DFT results

crystal, symmetry, case, theory, D(E) averaged from about 0.4 eV below to about 0.4 eV above EF [states/eV per atom]
ScTiCu4Al2, "Fddd, no. 70", "Hf substitutional on Sc (HfSc), 1 of 4 replaced", HSE06, 0.261